Simulation summary

## Al3Ti (I4/mmm), sulfur trapped by the titanium vacancy
RPBE on rescaled r²SCAN geometries results
remark: not checked against measurements
log₁₀(N_vac/N_host) for a trapped S fraction of 0.5 at T = 100 °C: -33.5
log₁₀(N_vac/N_host) for a trapped S fraction of 0.5 at T = 400 °C: -19.2
log₁₀(N_vac/N_host) for a trapped S fraction of 0.5 at T = 800 °C: -12.6